evGW0@r²SCAN run on TeSe₂ (C2/m), 2D sheet, 1L finished: theoretical E_gap = 2.76 eV
M08-HX run on PbTe (P6₃/mmc) finished: theoretical E_gap = 2.92 eV; vs expt.: PbTe (cubic, Fm-3m): band gap = 0.29 eV (300 K)
r²SCANh run on ordered Zn₀.₃₇₅Cd₀.₆₂₅Te (P1) finished: theoretical E_gap = 1.92 eV
hybrid DFT (HSE06) run on InGa₄NAs₄ (R3m), (112̄0) slab, 7.8 Å thick film finished: theoretical E_gap = 1.55 eV
hybrid DFT (HSE06) run on Ti₂NbIn (Fm3̄m), (110) slab, 6.9 Å thick film finished: theoretical E_gap = 0.00 eV
hybrid DFT (HSE06) run on B₂NP (Pmc2₁), (110) slab, 12.5 Å thick film finished: theoretical E_gap = 1.77 eV
hybrid DFT (HSE06) run on TiAg₄ (I4/m) finished: theoretical E_gap = 0.00 eV
HISS run on RhPd₄Zn₅ (P4/mmm), (101) slab, 5.9 Å thick film finished: theoretical E_gap = 0.00 eV
DFT (PBEsol) run on La₃Pt₄Ge₂Si₂ (Immm) finished: theoretical E_gap = 0.00 eV
evGW0@r²SCAN run on Ca₃Mg₆SbP₂As₃ (P31m) finished: theoretical E_gap = 2.23 eV
DFT (LDA) run on MgZnIn (P6̄m2), (112̄0) slab, 9.3 Å thick film finished: theoretical E_gap = 0.00 eV
hybrid DFT (HSE06) run on Cs₂PbSnGeTe₄ (Cm) finished: theoretical E_gap = 1.15 eV